Simulation summary

α-cristobalite SiO2(101) with 4.9 single silanols per nm², reaction O-H* + O-Hf(NEtMe)3* → (O)2Hf(NEtMe)2* + HNEtMe (later ligand exchange; following O-H* + Hf(NEtMe)4 → O-Hf(NEtMe)3* + HNEtMe; the grafted Hf is bonded to one O and one OH of the surface), 1.63 nm² cell / ωB97M-V//r2SCAN+rVV10 (remark: r2SCAN+rVV10 missed its lab check on barriers) / ΔE‡ (from an intermediate) 0.00 eV / E$_a$,rev (from adsorbed products) 0.57 eV / E$_a$,overall incl. desorption (largest energy increase from any state to a later one) 0.42 eV